Formula, Space group, System, Theory, Remark, Result
In4Nb2O7, P-3m1, -, r2SCAN, -, theoretical min. direct gap 1.62 eV
rhombohedral BrCl5Na2, "R-3m, #166", -, r2SCAN+rVV10, -, volume per atom 24.5 A^3/atom
tetragonal CuGa3Y, "I4mm, #107", -, PBEsol, -, volume per atom 17.2 A^3/atom
Hg3BO3, R-3, -, "r2SCAN with independent particles and HSE06's gap, where absorption reaches 1 per μm", "by direct transitions alone, 0.71 eV above the indirect gap", photon energy at which the absorption coefficient reaches 1 μm⁻¹ 2.81 eV
tetragonal Mo4NbTi, "P4/mmm, #123", "wavelength: 633, thickness: 10", "PBEsol, for the best-conducting or the mean polarisation", above a zero of ε1 at 1.96 eV that is too damped to count, energy of the lowest-lying plasmon mode for the most conducting or the mean polarization 10.77 eV
Na2TiWO6, P-1, -, HSE06, -, static dielectric constant ε0 14.6
monoclinic AlAsO4, "P2/c, #13", element: Al, r2SCAN, -, electric field gradient Vzz at the Al site -1.37 10²¹ V/m²; Al quadrupolar asymmetry parameter ηQ 0.45; ²⁷Al nuclear quadrupole coupling constant CQ 4.87 MHz; highest zero-field quadrupole transition frequency of aluminum-27 1.41 MHz
cubic F6FeK2Na, "Fm-3m, #225", -, r2SCAN+U, -, total magnetic moment per atom 0.00 μB per atom
ZnIn2SnN4, I-42m, -, Slack's formula on r2SCAN's elastic constants, -, "κL (Slack, 300 K) 6.8 W m⁻¹ K⁻¹"
tetragonal CsTe2Tl, "I-4m2, #119", -, r2SCAN+rVV10, -, theoretical density 6.04 g cm⁻³; decomposition energy (negative if stable) 59 meV atom⁻¹; E_coh 2.68 eV atom⁻¹
triclinic Br2O11Te4Zr2, "P-1, #2", -, r2SCAN+rVV10, -, theoretical min. direct gap 3.13 eV
monoclinic O5SnTi2, "P2_1/c, #14", -, HSE06, -, theoretical bandgap energy 2.84 eV
trigonal Cu8Li15Sn6, "P-3, #147", -, r2SCAN, -, theoretical density 4.76 g cm⁻³; E_coh 2.83 eV atom⁻¹; total density of states (TDOS) at EF 0.272 per eV per atom
K2RuSnH6, Fm-3m, -, HSE06, -, E_form -0.06 eV atom⁻¹
tetragonal NaPZn, "P4/nmm, #129", -, r2SCAN, -, ε_inf 7.86; lowest optical phonon frequency at Γ 117 cm-1; ω_max(Γ) with LO–TO splitting 321 cm-1; inverse effective dielectric constant (1/ε∞ − 1/ε_0) 0.0634
rhombohedral PtTe, "R-3m, #166", -, "r2SCAN, for the best-conducting or the mean polarisation", -, energy of the lowest-lying plasmon mode for the most conducting or the mean polarization 15.04 eV
rhombohedral H3LiO2Sc2, "R3m, #160", -, r2SCAN, -, total magnetic moment per atom 0.00 μB per atom
orthorhombic K2Se2Te, "Cmc2_1, #36", -, HSE06, -, theoretical min. direct gap 1.47 eV
triclinic O7P4, "P1, #1", -, HSE06, -, E_form -1.74 eV atom⁻¹
matlockite-type BrCaH, -, -, r2SCAN+rVV10, -, mh* along the heaviest direction 2.73 m₀; splitting between the top two valence bands at the VBM 0.19 eV; closest approach in energy of the next band to the lowest conduction band in the vicinity of the CBM 0.60 eV; minimum splitting between the top two valence bands near the VBM 0.07 eV; abs(Ec↑ − Ec↓) 0.00 eV; depth of the highest opposite-spin valence state below the valence band maximum 0.00 eV
hexagonal BMg3N3, "P-6m2, #187", -, r2SCAN, -, ε_inf 3.83
perovskite CdO3Ti, "Pnma, #62", -, r2SCAN with independent particles and HSE06's gap, -, high-frequency dielectric constant ε∞ in the independent-particle approximation 5.59; νd 16.9; polarization-dependent absorption edge shift 0.08 eV; abs. coeff. (589 nm) 0.00 per μm
AlCV2 MAX phase, -, -, r2SCAN, -, "electrical resistivity due to phonon scattering at 300 K in the direction of highest conductivity, calculated with r²SCAN 13.72 micro-ohm cm; r2SCAN electrical resistivity anisotropy ratio (max/min) 4.52; r2SCAN electron-phonon resistivity at 77 K in the Ziman approximation 1.08 micro-ohm cm; temperature coefficient of the phonon-limited resistivity at 300 K 0.46 % per K; Drude mean free time of electrons at 300 K from the r2SCAN functional 15.6 fs; ħω_p (r²SCAN) 4.11 eV"
hexagonal PW, "P6_3/mmc, #194", -, r2SCAN, -, total magnetic moment per atom 0.00 μB per atom